Calculated properties

formula; case; functional; isotropic ¹¹B hyperfine coupling a [MHz]; axial ¹¹B hyperfine coupling b (A∥ = a + 2b) [MHz]; quadrupole coupling eQVzz/h of ¹¹B [MHz]; net spin on the atom (in its Voronoi cell) [electrons]
c-boron nitride; antisite nitrogen on the boron sublattice, charge -1, spin 1/2, about Cs symmetry, nucleus: B with 4 N at 1.51 to 1.59 Å, 1.51 Å from the atom with the most spin; PBEsol on HSE06 geometries; -3.03; 2.08; -0.78; -0.002